First-principles data

When trigonal ordered ZrS0.25Se1.5Te0.25 [P3m1] (ε_biax = -1% in the (0001) plane) is calculated with PBE+D3(BJ), the volume is 24.1 A^3/atom.
When trigonal Pb6S5Te [P3m1] is calculated with PBE, the m_h* (harmonic average over directions) is 0.317 mₑ.
When monoclinic ordered SnSe1.25S0.75 [Cm] (ε = +4.5% along [001], all other strain components zero) is calculated with PBE+D3(BJ), the theoretical minimum direct band gap is 0.852 eV.
We ran PBEsol on tetragonal Si2CGe [I-42d] (ε_biax = +1% in the (001) plane) and found that its minimum optical phonon frequency ω_min at the Γ point (imaginary modes negative) is 146.4 cm⁻¹.